{"compound": "bare (010) surface of NiSi (space group Pnma, b < a and b < c)", "system": "surface Ni atom (bonded to 4 Si, and to P of the adsorbate; 0.2 Å above the adsorbate-free surface's top heavy atom) beside intact adsorbed PH3, at a coverage of 0.89/nm²", "method": "r²SCAN ΔSCF on r²SCAN+rVV10 geometries", "remark": "its lab check passed, but had no case like this; the thin slab distorts; the surface is metastable, as it has a lower form; at best metastable, as a reacted form is lower", "core-level Ni 2p3/2 binding-energy shift (relative to the substrate's own line) [eV]": -0.39, "initial-state part of the Ni 2p3/2 shift (relative to the substrate's own line) [eV]": -0.40, "final-state (screening) part of the Ni 2p3/2 shift (relative to the substrate's own line) [eV]": 0.01}